Simulation summary

Crystal, Space group, Theory, Result
V₂O₅·3H₂O, C2, r2SCAN+rVV10, elastic shear modulus 18 GPa; Young's modulus 47 GPa
Al₄MgAs₄Te, Pmn2₁, HSE06, calculated band-gap energy 2.0 eV